Calculated properties

According to PBE+D3, corundum-type In₂O₃ (space group R3̄c) has an enthalpy of formation of -1.58 eV per atom. Measurements on it find a formation enthalpy of -925.92 kJ/mol (α, 298 K). According to GGA-PBEsol, La2CoHfO6 (space group P4/mmm) has an enthalpy of formation of -2.94 eV per atom. At the GGA-PBEsol level, YMn2Si2 (space group I4/mmm) shows an enthalpy of formation of -0.68 eV per atom. According to SevenNet-0 (machine-learned potential), Ga1 La1 Mg1 (space group P6̄m2) has an enthalpy of formation of -0.43 eV per atom. According to PET-OMat-S (machine-learned potential), Mn1 Ni1 Rh1 Sn1 (space group F4̄3m) has an enthalpy of formation of -0.27 eV per atom. According to GGA-PBEsol, Bi2 Hf1 Ni1 O6 (space group R3) has an enthalpy of formation of -1.75 eV per atom. According to MACE-MPA-0 (machine-learned potential), Fe2CoPt (space group Pmmm) has an enthalpy of formation of -0.10 eV per atom. At the PBE+D3 level, Mg1 S1 (space group P6₃mc) (remark: doubtful: it includes the strain energy of another functional's geometry) shows an enthalpy of formation of -1.45 eV per atom. Experiment gives Mg1 S1 (Fm-3m) a formation enthalpy of -346 kJ/mol, or -1.793 eV/atom (298.15 K). According to GGA-PBEsol, Ag1 Au2 Sn3 (space group P3̄m1) has an enthalpy of formation of -0.16 eV per atom. According to GGA-PBEsol, Hg5 S1 Se2 Te2 (space group Imm2) has an enthalpy of formation of -0.16 eV per atom. At the rSCAN level, Hg3 S2 Se1 (space group P3m1) shows an enthalpy of formation of -0.22 eV per atom. According to GGA-PBE, Al2 La1 Lu1 O6 (space group I4̄2m) has an enthalpy of formation of -3.25 eV per atom.